Compound & System & Method & Remark & Nuclear stopping cross section (at 187 eV) [eV Å²] & Nuclear stopping cross section (at 562 eV) [eV Å²] & Nuclear stopping cross section (at 1873 eV) [eV Å²] & Nuclear stopping cross section (at 5620 eV) [eV Å²] \\
\hline
pair of neutral Ta and Pb atoms in vacuum & lowest state found, repulsive part of V(R), classical collision of moving Ta with stationary Pb, lab-frame projectile energy & scalar-relativistic r2SCAN & not checked against measurements & 555 & 1090 & 2130 & 3720 \\